First-principles data

Crystal, Symmetry, System, Functional, Result
MnSe, #166, -1.5% (0001) biaxial strain, PET-OMat-S (machine-learned potential), E_strained − E_unstrained 2.660 meV atom⁻¹; mean in-plane stress (negative in compression) -1.415 GPa
rhombohedral RbGeI3, #160, -1.5% (10-10) biaxial strain, HSEsol, calculated energy gap 0.4 eV
M'-LuTaO4, P2/c, -, PBE0@PBE, calculated E_g (direct) 7.058 eV
ordered Ga0.4Al0.6Sb, #44, -0.75% (100) biaxial strain, LDA, harmonic average of the effective mass of holes over crystal directions 0.113 m₀
SrCdO2, R-3m, -, LDA, electron effective mass m* 0.27 m₀
LaTi2NbO7, Cmcm, on the lattice of LaY2NbO7, optB88-vdW, total magnetic moment per atom 0.2 μ_B/atom
Ba2MgCl4I2, #139, under 1.5 GPa, PBEsol, unit-cell edge length a 7.732 Å; lattice constant c 10.27 Å; D_calc 3.756 g/cm^3; ⟨d_NN⟩ 2.639 Å; minimum first-shell distance around Mg 2.349 Å; longest center-to-vertex distance in the Mg coordination polyhedron 2.349 Å
TiS3, -, 2D sheet, PBE, conduction band minimum below the vacuum level 5.2 eV